We ran rev-vdW-DF2 on PbSnO3 (space group C2/m) (-0.75% biaxial strain in the (001) plane) and found that its elastic strain energy is 1.297 meV per atom and its average of the two in-plane principal stresses (tension taken as positive) is -1.565 GPa.

When tetragonal SrRuO3 (space group I4/mcm) (biaxial ε_∥ = -1.2%, (100) plane) is calculated with vdW-DF-C09, the magnetic moment is 0.28 μ_B/atom. Experimentally, unstrained SrRuO3 (Pnma) has a saturation moment per atom of 0.32 μB.

When Ti3VN4 (space group Cmmm) (biaxial ε_∥ = -1.5%, (001) plane) is calculated with DFT-PBEsol, the density of states within about 0.2 eV of the Fermi energy is 0.451 states/eV per atom, the elastic strain energy is 8.466 meV per atom and the average of the two in-plane principal stresses (tension taken as positive) is -10.18 GPa.

When AgCu2BiF8 (space group I-4) (-3.6% axial strain in the [110] direction) is calculated with MS0, the calculated E_gap is 0.00 eV.

We ran DFT-PBEsol on Sr3NiN2O (space group P4/mmm) (biaxial ε_∥ = +0.75%, (001) plane) and found that its magnetic moment is 0.00 μ_B/atom.

When CuInGe2O6 (space group R3) is calculated with TM, the density of states within about 0.2 eV of the Fermi energy is 0.453 states/eV per atom.

When tetrataenite (NiFe) (+1.5% axial strain in the [100] direction) is calculated with MACE-MPA-0 (machine-learned potential) (remark: not the ground state), the elastic strain energy is 1.921 meV per atom and the longitudinal stress in uniaxial tension (+) or compression (−) is 3.513 GPa.

When GaBN2 (space group Aem2) is calculated with DFT (LDA), the calculated smallest valence-to-conduction band gap at the same k-point is 3.382 eV.